α-cristobalite SiO2(101) with a single-silanol density of 4.9 nm⁻², band of the O-H stretch of hydrogen-bonded OH bonded to Si (the highest in wavenumber of 3 such; one mode per cell) at the reacting site after the step O-SiMe3* + Sn(NMe2)4 → O-Sn(NMe2)3* + SiMe3(NMe2) (earlier: SiMe3(NMe2) binds at O-H and loses NMe2 as HNMe2), A_cell = 1.6 nm² by rev-vdW-DF2 (remark: such values missed their lab check in r2SCAN+rVV10; the product may have lower forms) -> band position (harmonic approximation) 3410 cm⁻¹